crystal  case  theory  remark  lower limit of log10 of the uptake rate on TiN(100) over that on Si<sub>3</sub>N<sub>4</sub> at 250 °C  lower limit of log10 of the uptake rate on TiN(100) over that on Si<sub>3</sub>N<sub>4</sub> at 350 °C  upper limit of the common logarithm of the ratio of the uptake rate on the (100) surface of TiN to that on Si<sub>3</sub>N<sub>4</sub> at 250 °C  upper limit of the common logarithm of the ratio of the uptake rate on the (100) surface of TiN to that on Si<sub>3</sub>N<sub>4</sub> at 350 °C
adsorbate-free TiN(100) versus a-Si<sub>3</sub>N<sub>4</sub> with coverages of 4.3 NH<sub>2</sub> nm⁻² and 4.3 NH nm⁻²  initial uptake of bis(cyclopentadienyl)ruthenium after the inhibitor trimethoxy(propyl)silane (100 Pa; a layer with a one-molecule gap in each cell wherever it stays), p<sub>precursor</sub> = 10 Pa  transition-state theory on optB88-vdW//r2SCAN+rVV10 (no better than guessing on published processes)  r2SCAN+rVV10 missed its lab check on sticking probabilities; first steps on ideal surfaces, not a film's selectivity; one patch of a glass that a learned potential made; the limits are for a further step that takes 1 s or no time; the slab has a lower form; this approach missed its lab check on selectivity  8.9  7.7  12.5  10.7